Within CCSD(T)//PBE0-D3(BJ), the gas-phase reaction AlH2(iBu) → AlH3 + Me2C=CH2 (remark: not checked against measurements) is found to have a ΔH_rxn at 298 K of 99.3 kJ mol⁻¹.

Co(CH₂CHCH₂)(CO)₃ + SiH₂Cl₂ → CoH(CO)₃ + SiHCl₂CH₂CHCH₂ (gas-phase ligand exchange) was studied in PBE0-D3(BJ)//ωB97X-D3(BJ) (remark: not checked against measurements), where its ΔrH(298 K) equals 48.7 kJ mol⁻¹.

Within r2SCAN-D4//PBE0-D3(BJ), the gas-phase reaction GeH3(OEt) → GeH4 + MeCHO (remark: not checked against measurements) is found to have a ΔH_rxn at 298 K of 79.9 kJ mol⁻¹.

the gas-phase protolysis MoCl5 + N2H4 → Mo(NH2NH)Cl4 + HCl was studied in PBE0-D3(BJ)//ωB97X-D3(BJ) (remark: the same calculation in ωB97M-V missed its lab check on transition metals' reaction enthalpies), where its ΔrH(298 K) equals -56.1 kJ mol⁻¹.